Crystal	Space group	Functional	Result
Bi4Sb4Te3Se3	Cm	DFT-PBE	mean distance from Bi to its 3 nearest neighbours 3.015 Å; mean distance from Sb to its 3 nearest neighbours 2.959 Å
Cu4Bi3SbS8	Pm	DFT-PBEsol	mean distance from Bi to its 3 nearest neighbours 2.639 Å; mean distance from Sb to its 3 nearest neighbours 2.570 Å
Pb₂BiSb₃O₆S₆	P1	DFT-r2SCAN	mean distance from Bi to its 3 nearest neighbours 2.198 Å